First-principles data

With ωB97X-D3(BJ), we obtain for gaseous Ga(OH) (name: hydroxogallium) an energy of zero-point vibrations of 0.311 eV.
With r²SCAN-D4//ωB97X-D3(BJ), we obtain for the gas-phase dissociative electron attachment e⁻ + Hf(CH2SiMe3)Cl3 → HfCl3 + CH2SiMe3⁻ (remark: not checked against measurements) a thermochemical reaction threshold ΔE(0 K) of 2.68 eV.
Calculations on a magnesium–vacancy defect pair (Mg_Hf–Va_O) in monoclinic HfO2 (charge +1, spin 1/2, on the O site with 3 Hf at a mean 2.08 Å, about C1 symmetry, nucleus: Hf with 7 O at 2.04 to 2.26 Å, 4.62 Å from the atom with the most spin) with HSE06 (remark: this charge is never the stable one; the isotropic part lacks core polarization) yield an isotropic component of the ¹⁷⁷Hf hyperfine tensor of 2.83 MHz and a ¹⁷⁷Hf anisotropic hyperfine parameter b (A∥ = a + 2b) of 0.96 MHz.
Calculations on Cl on the Co site at the coincidence interface between B20 CoSi(001) and O-terminated α-quartz SiO2(0001) (most favorable segregation site, 1 solute per 1.54 nm², supercell with 8:7 surface cells, rotation angle 0°, in-plane strains in SiO2 of 2.9% and 1.8%) with r²SCAN (remark: an idealized interface, with no sites tried inside the SiO2; the partner has distorted; the host has moments that may be an artifact; the interface was relaxed in a higher electronic state) yield a shortest Cl–Si interatomic distance involving the solute of 2.12 Å, a shortest Cl–Co interatomic distance involving the solute of 2.39 Å, a shortest Cl–O interatomic distance involving the solute of 2.79 Å, a q_Bader of the Cl solute of -0.71 e and a Voronoi atomic volume of segregated Cl of 19.0 Å3.
Calculations on a 2-atom Cu cluster on Si(100)-(2×1), with one OH and one H on each dimer, and every OH on the same side of the row (unreacted with the surface) with HSE06+D3(BJ)//r²SCAN+rVV10 (remark: the same calculation in r2SCAN+rVV10 missed its lab check; an atom lies within the surface) yield an energy of the heaped or upright form less the flat-lying form of 0.27 eV.
Calculations on an O atom (bonded to 3 Ga at 1.83 to 2.01 Å) in amorphous Ga2O3 (sample 4, generated by quenching, no defect introduced) with HSE06 on r²SCAN geometries (remark: such values missed their lab check; a learned potential made the glass) yield a ¹⁷O C_Q of 6.39 MHz.
Calculations on the dissociation of adsorbed CH3C(O)CHC(CH2)O into adsorbed CH2C(O)CHC(CH2)O and H on Ru(0001) with harmonic transition-state theory on RPBE//rev-vdW-DF2 yield a log10(k_1/s⁻¹), forward step, T = 200 °C of 10.9, a log10(k_1/s⁻¹), forward step, T = 300 °C of 11.2, a log10(k_1/s⁻¹), forward step, T = 400 °C of 11.4 and a lg(k_rev/s⁻¹) at 300 °C, site-normalised, unit coverages of 6.9.
Calculations on oxygen vacancy near the a-Al2O3/a-InGa3Zn2O8 interface (0.3 Å into the amorphous InGa3Zn2O8 from interface 1, total charge +1, reaction: H in the O vacancy → the vacancy + H on a nearby anion) with r²SCAN + harmonic transition-state theory (remark: one path at one site in one model; only H's modes are counted; no tunnelling; not checked against measurements) yield a hydrogen-to-deuterium isotope effect on the forward reaction rate at 125 °C of 2.1, a hydrogen-to-deuterium isotope effect on the forward reaction rate at 400 °C of 1.7, a hydrogen/deuterium rate ratio of the back reaction at 125 °C of 4.9 and a hydrogen/deuterium rate ratio of the back reaction at 400 °C of 2.6.
With transition-state theory with Eckart tunneling on PBE0-D3(BJ)//ωB97X-D3(BJ), we obtain for the gas-phase addition MoOCl4 + BCl3 → Mo(BCl2O)Cl5 (remark: not checked against measurements; may be far slower at low pressure) a log10 of the high-pressure-limit rate constant (cm³ molecule⁻¹ s⁻¹) at 100 °C of -22.5, a log10 of the high-pressure-limit rate constant (cm³ molecule⁻¹ s⁻¹) at 200 °C of -20.9, a log10 of the high-pressure-limit rate constant (cm³ molecule⁻¹ s⁻¹) at 300 °C of -19.9 and a log10 of the high-pressure-limit rate constant (cm³ molecule⁻¹ s⁻¹) at 400 °C of -19.1.
Calculations on the gas-phase dissociation Te(SiMe3)Cl → TeCl + SiMe3 with r²SCAN-D4//ωB97X-D3(BJ) (remark: not checked against measurements) yield a D_0 of 2.71 eV.
With HSE06, we obtain for a selenium substitutional on oxygen in alpha-Al2O3 in No. 167 (net spin 1 μB at charge +3 and 0 μB at charge +2, in a metastable form at charge +3 and +2) (remark: one charge is never the lowest (negative U)) an ε(3+/2+) − E_v of 2.55 eV and an E_c − ε(3+/2+) of 5.56 eV.
Calculations on the reactant complex of the gas-phase oxidative addition Ir(Me-amd)(CO) + HCl → IrH(Me-amd)Cl(CO) (singlet; Me-amd: N,N'-dimethylacetamidinate) with ωB97X-D3(BJ) yield a Cl-H bond length (bond that breaks during the reaction) of 1.29 Å, a Mayer bond order of the Cl–H bond broken in the reaction of 0.93, an iridium–chlorine distance for the bond that the reaction forms of 2.37 Å, a MBO of the Ir–Cl bond that forms in the reaction of 0.49, an iridium–hydrogen distance for the bond that the reaction forms of 2.96 Å and a MBO of the Ir–H bond that forms in the reaction of 0.02.
With HSE06, we obtain for zinc atom replacing tungsten in a free-standing 2H-WSe2 monolayer (remark: the spin is unsure; such sites, shapes and spins missed their lab check) a total spin moment, charge state 0 of 2 Bohr magnetons and a total spin moment, charge state -2 of 2 Bohr magnetons.
With rev-vdW-DF2, we obtain for the CH3C(CH3)NC/NiSi(111) adsorption system (Ni/Si-terminated, precovered with 13.0 Si atoms nm⁻²) (1.16 nm² surface supercell) a d_min(C–Si), adsorbate C to surface Si of 1.83 Å, a d_min(N–Si), adsorbate N to surface Si of 1.94 Å, a maximum C–N bond distance in the adsorbate of 1.43 Å and a d(C–C) in the adsorbate of 1.49 Å.
With r²SCAN + spin-orbit coupling, we obtain for HfNi3 intermetallic in No. 194 (after r2SCAN structural relaxation) a specific Sharvin conductance, (0001) plane of 0.259 ×10¹⁵ S/m², a specific Sharvin conductance, (10-10) plane of 0.151 ×10¹⁵ S/m², a specific Sharvin conductance, (11-20) plane of 0.152 ×10¹⁵ S/m² and a specific Sharvin conductance, (10-11) plane of 0.215 ×10¹⁵ S/m².
With r²SCAN + Landauer transport, we obtain for the Σ11 (113)[1-10] symmetric tilt grain boundary in bcc W (remark: this method missed its lab check) a RA of 1.34 fΩ m², a mean electron reflectance of 53.5 % and a specific Landauer conductance (per unit area) of 0.3984 ×10¹⁵ S/m².
With transition-state theory on rev-vdW-DF2//r²SCAN+rVV10, we obtain for the reaction [C4H9S]* + MoO2(acac)2 → acac* + [C4H9S]MoO2(acac) (MoO2(acac)2 = bis(acetylacetonato)dioxomolybdenum) at a full inhibitor layer of butanethiol (bound by BuSH → C4H9S* + ½ H2; 5.9 per nm²), less one molecule per cell, on bare Mo(110) (1.54 nm² cell, gas at 10 Pa) (remark: not checked against measurements; from a constrained structure, not a true saddle; the separated products may be too high; with estimated vibrations) a log₁₀ of the net reaction rate per surface site (s⁻¹) at 150 °C, side reactions ignored of -29.2, a log₁₀ of the net reaction rate per surface site (s⁻¹) at 250 °C, side reactions ignored of -24.6 and a log₁₀ of the net reaction rate per surface site (s⁻¹) at 350 °C, side reactions ignored of -21.5.
Calculations on RuAl (CsCl prototype), Σ5 (310)[001] symmetric tilt GB, Ta on Al site (area per solute atom of 0.84 nm²) with RPBE (remark: not checked against measurements) yield an E_seg at the most stable segregation site, relative to a substitutional site in bulk RuAl (negative if bound) of 0.28 eV.
With r²SCAN+rVV10, we obtain for the reaction [C4H9S]* + Ti(NMe2)4 → NMe2* + [C4H9S]Ti(NMe2)3 (Ti(NMe2)4 = tetrakis(dimethylamido)titanium) at a full inhibitor layer of butanethiol (bound by BuSH + OH* → C4H9S* + H2O; 2.7 per nm²) on a-TiO2 slab with 4.1 surface OH per nm² (1.46 nm² surface unit cell) (remark: not checked against measurements; one patch of a glass that a learned potential made) a net reaction energy with reactants and products at infinite separation of 0.23 eV.
With HSE06 + Boltzmann transport with a constant mean free path, we obtain for Cl1 H1 Sc1 in No. 166 (after r2SCAN structural relaxation) (remark: the same calculation in r2SCAN missed its lab check; without dispersion, so weakly bound layers or chains may lie too far apart; a component's sign depends on the scattering that is assumed; so anisotropic that a polycrystal's value can lie far from the mean; numerically unsure, as it hardly conducts in one direction) a normal Hall coefficient at 295 K (low field along a, negative for n-type conduction) of -126 ×10⁻¹⁰ m³/C, a 295 K low-field ordinary Hall coefficient (B along c, electrons negative, holes positive) of -28.7 ×10⁻¹⁰ m³/C and a direction-averaged ordinary low-field Hall coefficient R_H at 295 K (negative for electrons) of -93.6 ×10⁻¹⁰ m³/C.
Calculations on the asymmetric 48.9° grain boundary (1 -4 0)/(-10 -2 7) (Σ51) in fcc Ir with PBEsol + spin-orbit coupling + Landauer transport (remark: the same calculation in r2SCAN missed its lab check; a form of nearly equal energy has another resistance) yield a RA of 0.715 fΩ m², a mean electron reflectance of 58.1 % and a specific Landauer conductance (per unit area) of 0.8132 ×10¹⁵ S/m².
With CCSD(T)//ωB97X-D3(BJ), we obtain for the gas-phase dissociative ionization e⁻ + SnMe3(NH2) → SnMe3 + NH2⁺ + 2 e⁻ (remark: not checked against measurements) a thermochemical reaction threshold ΔE(0 K) of 14.48 eV.
Calculations on the reaction Zr-O + H2O → Zr-OH + H-O of one molecule with one Zr-O bond in amorphous ZrO2 (at one 1.99 Å bond picked for a low transition state, with the attacked Zr bonded to 6 O, and the leaving O to 2 Zr at an angle of 119° to the bond, in the product) with r²SCAN+rVV10 (remark: a learned potential made the glass; other bonds change too; the attacked bond doesn't fully break) yield a distance of the departing oxygen atom from the attacked zirconium atom of 2.23 Å, a distance between the attacked Zr and the O of the molecule of 2.17 Å, a d(O_molecule–H_transferred) of 1.76 Å and a separation between the departing oxygen and the hydrogen being transferred of 0.99 Å.
With CCSD(T)//PBE0-D3(BJ), we obtain for the gas-phase reaction Hf(NHiPr)(NMe2)3 → Hf(NMe2)3 + NHiPr (remark: not checked against measurements) a BDE at 298 K of 425.0 kJ mol⁻¹.